lithium bismuthate (space group Pnna) was studied in r2SCAN+U, where its mass density equals 7.18 g/cm3. cobalt mononitride (space group P4$_2$/mnm) was studied in DFT-r2SCAN, where its shear modulus G equals 40 GPa and its Young's modulus (Y) equals 112 GPa. the stannite Cu$_2$BeSnS$_4$ (110) surface was studied in DFT-r2SCAN (remark: may be polar), where its surface energy σ equals 0.55 J/m^2. The (10-13) surface of MgTiS2 (space group P63/mmc) was studied in DFT-r2SCAN, where its surface energy σ equals 0.97 J/m^2. CsCl-type RuSi (space group Pm-3m) was studied in r2SCANh, where its V/N equals 12.2 A^3/atom. Within DFT-r2SCAN, the LiCo$_3$O$_6$ (001) surface (space group C2/m) is found to have a surface energy σ of 0.37 J/m^2. Within DFT-r2SCAN, Ti$_2$Mn$_3$Co (space group P6$_3$/mmc) (NM calculation) is found to have a V/N of 12.2 A^3/atom. Within DFT-r2SCAN, TiSi$_{39}$C$_{40}$ (space group Pm) is found to have a B$_0$ of 226 GPa. Within r2SCAN+rVV10, PbPa2O6 (space group P-31m) is found to have a V/N of 16.8 A^3/atom. Within DFT-r2SCAN, the La$_4$MgNi (110) surface (space group F$\bar{4}$3m) (NM calculation) is found to have a surface energy σ of 0.86 J/m^2. ScHf$_2$Ti$_6$N$_{11}$ (space group Cm) was studied in DFT-r2SCAN, where its mass density equals 6.32 g/cm3, its cohesive energy per atom equals 6.69 eV atom⁻¹ and its N(E$_F$) equals 0.241 per eV per atom. NiHf11O24 (space group P-1) was studied in DFT-r2SCAN, where its Young's modulus (Y) equals 256 GPa. Within DFT-PBEsol, NiSi2 (space group Fm-3m) is found to have a mass density of 4.88 g/cm3, an energy above the convex hull of competing phases of -44 meV atom⁻¹ and a N(E$_F$) of 0.29 per eV per atom. In experiments on it, the density is 4.803 g/cm³ (cubic). Ca$_5$ScS$_6$ (space group P$\bar{3}$m1) was studied in DFT-r2SCAN, where its mass density equals 2.76 g/cm3, its energy above the convex hull of competing phases equals 27 meV atom⁻¹, its cohesive energy per atom equals 5.06 eV atom⁻¹ and its N(E$_F$) equals 0.15 per eV per atom. A $\mathrm{V_{O}}$[0] center in scheelite strontium tungstate was studied in r2SCAN+U, where its change in total cell magnetization due to one vacancy equals 0.00 μB. Within DFT-r2SCAN, Ni$_{21}$Sn$_2$B$_{20}$ (space group I4/mmm) is found to have a shear modulus G of 91 GPa and a Young's modulus (Y) of 244 GPa. LiCuAl$_2$O$_4$ (space group P$\bar{3}$m1) was studied in DFT-r2SCAN, where its mass density equals 4.38 g/cm3, its energy above the convex hull of competing phases equals 2 meV atom⁻¹ and its cohesive energy per atom equals 5.63 eV atom⁻¹. A $\mathrm{W_{Ta}}$ center in ErTa$_7$O$_{19}$ (space group P$\bar{6}$c2) was studied in the study of a defect in HSE06 (on r2SCAN's structures) (remark: 4f levels left out), where its acceptor transition level of the defect above the valence band maximum (HSE06) equals 4.04 eV, its HSE06 energy separation between the deepest defect level and the nearest band edge equals 1.45 eV and its E$_C$ − E$_D$ of the dopant (HSE06) equals 1.45 eV. the Hf$_3$Pt$_2$CuInSn$_2$ (010) surface (space group Imm2) was studied in DFT-r2SCAN, where its surface energy σ equals 1.86 J/m^2. The (11-1) surface of Na8CdSb2O10 (space group P-1) was studied in DFT-r2SCAN, where its surface energy σ equals 0.67 J/m^2. germanium dioxide (space group Pnma) was studied in DFT-HSE06, where its theoretical band gap equals 5.00 eV. Experiment gives GeO2 (rutile, P42/mnm) a band gap of 4.68 eV. Within r2SCAN+rVV10, In4PbBi2Te (space group P4mm) is found to have a V/N of 30.2 A^3/atom. CdGa$_2$SiAs$_4$ (space group I$\bar{4}$2m) was studied in DFT-HSE06, where its theoretical minimum direct band gap equals 1.18 eV and its theoretical energy gap including spin-orbit interaction equals 1.10 eV. holmium oxychloride (space group P4/nmm) was studied in HSE06 with spin-orbit coupling where it matters, at 300 K (remark: without spin-orbit coupling), where its electron density-of-states effective mass (HSE06) equals 0.49 mₑ. Within r2SCAN+rVV10, pyrochlore lanthanum stannate is found to have a total magnetic moment per atom of 0.00 μ_B/atom. A $\mathrm{Ge_{As}}$ center in LiBeB$_5$As (space group C2/m) was studied in r2SCAN+rVV10, against HSE06's band edges, where its acceptor energy level E$_A$ measured from the top of the valence band equals 0.43 eV, its deepest defect transition level, from the nearer of the VBM and CBM equals 0.43 eV, its acceptor PL peak energy equals 2.41 eV and its classical carrier capture barrier ΔE$_b$ equals 7.84 eV. A $\mathrm{V_{Zr}}$[0] center in Zr$_6$RuSb$_2$ (space group P$\bar{6}$2m) was studied in DFT-r2SCAN, where its change in total cell magnetization due to one vacancy equals 0.00 μB. BeWH4CO4 (space group P63mc) was studied in r2SCAN+rVV10, where its mass density equals 3.80 g/cm3, its energy above the convex hull of competing phases equals 33 meV atom⁻¹ and its cohesive energy per atom equals 5.19 eV atom⁻¹. Within DFT-r2SCAN, ScHf$_2$ZrC$_2$N$_2$ (space group Pmma) is found to have a mass density of 9.33 g/cm3, an energy above the convex hull of competing phases of 16 meV atom⁻¹, a cohesive energy per atom of 7.52 eV atom⁻¹ and a N(E$_F$) of 0.15 per eV per atom. Within DFT-r2SCAN, KLaHf$_2$Te$_2$O$_{12}$ (space group P$\bar{3}$) is found to have a V/N of 15.3 A^3/atom. Within HSE06+D3, KMgAs (space group P4/nmm) is found to have a V/N of 24.9 A^3/atom. Within r2SCAN+U, CuGeO3 (space group R-3) is found to have a mass density of 3.58 g/cm3 and an energy above the convex hull of competing phases of 42 meV atom⁻¹. As measured, CuGeO3 (Pmma) has a density of 5.11 g/cm³.